Simulation summary

BiSe (space group R3m, no. 160) by LDA -> heat of formation -0.26 eV atom⁻¹; vs lab value: BiSe (P-3m1): formation enthalpy = -44 kJ/mol (298.15 K, solution calorimetry)
Al2SrC2 (space group Amm2, no. 38) by r2SCAN -> heat of formation -0.19 eV atom⁻¹